We ran DFT (r2SCAN) on the Pt<sub>i</sub> defect in zinc-blende gallium arsenide (charge state q = 0) (remark: rough, as an atom is too loosely held to be harmonic) and found that its minimum principal value of the onsite force-constant tensor Φ<sub>ii</sub> of the platinum atom is 2.1 eV/Å², its on-site IFC of Pt (intermediate axis) is 6.9 eV/Å² and its on-site force constant of Pt along the stiffest direction is 6.9 eV/Å².